[r²SCAN+rVV10] parallel-aligned WSe₂ bilayer undergoing in-plane interlayer translation from AbA BcB to AbA CaC registry, under 8 GPa of vertical compressive stress, atomic planes lettered upward, capitals mark anions (remark: not checked against measurements): in-plane lattice constant held at the single-layer value = 3.303 Å, change in the electrostatic potential step (top vacuum minus bottom vacuum) = 257.1 mV, 2D switchable OOP polarization (half the absolute change in dipole moment per area) = 1.138 pC/m, interlayer sliding barrier = 59.80 meV per unit cell, barrier height per unit area along the sliding path = 6.328 meV Å⁻², maximum lateral force per unit area during interlayer sliding = 1658 MPa
[optB86b-vdW] 5-layer stack of BN in Ab Bc Ca Ab Bc stacking, site letters run upward through the stack, cations lowercase and anions uppercase (remark: not checked against measurements): in-plane lattice constant held at the single-layer value = 2.510 Å, interlayer binding energy Eb per interface = 25.52 meV Å⁻², Δφ (electrostatic potential in vacuum, above minus below) = 576.9 mV, 2D electric polarization along the upward surface normal = 5.108 pC/m